DFT results

At the EAM (force field) level, FePt₂Au [No. 123] (remark: not the ground state) shows a lowest optical phonon at the zone centre (negative if imaginary) of 94.61 cm⁻¹.
At the MACE-MPA-0 (machine-learned potential) level, Na₂Bi₂Te₃Se [No. 44] shows a lowest optical phonon at the zone centre (negative if imaginary) of -87.60 cm⁻¹.
At the CHGNet 0.3.0 (machine-learned potential) level, MgCdCo₄O₆ [No. 156] shows a lowest optical phonon at the zone centre (negative if imaginary) of 31.01 cm⁻¹.
At the MACE-MPA-0 (machine-learned potential) level, AuAlS₂ [No. 12] shows a lowest optical phonon at the zone centre (negative if imaginary) of -36.45 cm⁻¹.
At the DFT-PBEsol level, ordered Ge₀.₂₅Si₀.₇₅O₂ [No. 71] (biaxially strained by +1.5% in the (001) plane, cell otherwise fixed) shows a lowest optical phonon at the zone centre (negative if imaginary) of 212.2 cm⁻¹, a mean electronic relative permittivity of 3.738 and a long-wavelength refractive index (mean over directions) of 1.933.
At the MACE-MPA-0 (machine-learned potential) level, Fe₂Pt₃Ni₃ [No. 12] shows a lowest optical phonon at the zone centre (negative if imaginary) of 58.58 cm⁻¹.
According to DFT-r2SCAN, rock-salt AgCl [No. 225] (uniaxially strained by -1.5% along [001]) has a lowest optical phonon at the zone centre (negative if imaginary) of 107.7 cm⁻¹ and a mean electronic relative permittivity of 4.532. Experimentally, unstrained AgCl (Fm-3m) has an electronic permittivity of 4 (square of refractive index).
At the DFT (LDA) level, BaSnO₂ [No. 99] shows a lowest optical phonon at the zone centre (negative if imaginary) of 132.8 cm⁻¹.
According to PW91, wurtzite GaAs (uniaxially strained by +0.75% along [0001]) has a lowest optical phonon at the zone centre (negative if imaginary) of 57.17 cm⁻¹.
At the MACE-MPA-0+D3(BJ) (machine-learned potential) level, cuprite Cu₂O (uniaxially strained by +0.75% along [001]) shows a lowest optical phonon at the zone centre (negative if imaginary) of 49.88 cm⁻¹.
At the SevenNet-0 (machine-learned potential) level, CdTaO3 [Pm-3m] (on the lattice of HgTaO3) shows a lowest optical phonon at the zone centre (negative if imaginary) of -109.4 cm⁻¹.
According to DFT-PBEsol, LiMgH₂ [No. 123] (using the LiZnH₂ cell parameters) has a lowest optical phonon at the zone centre (negative if imaginary) of -507.0 cm⁻¹.